Task: estimate the r²SCAN result for Ti8O15 (space group P-1, no. 2).
Answer: density 4.28 g/cm³, energy above competing phases 3 meV/atom, cohesive energy 6.76 eV/atom and states at Fermi level 0.24 per eV per atom

Q: What does rev-vdW-DF2 give for Na2SeS4 (space group P2_12_12, no. 18)?
A: The volume is 25 Å³ per atom.

Q: What does r²SCAN give for ordered In0.5Ga0.5As (space group Pmc2_1, no. 26)?
A: The net magnetic moment is 0.0 μB per atom.

Q: What does r2SCAN+rVV10 give for LiRh5In6 (space group Pmmn, no. 59)?
A: The density is 10.22 g/cm³, the energy above competing phases is 6 meV/atom, the cohesive energy is 4.37 eV/atom and the states at Fermi level is 0.35 per eV per atom.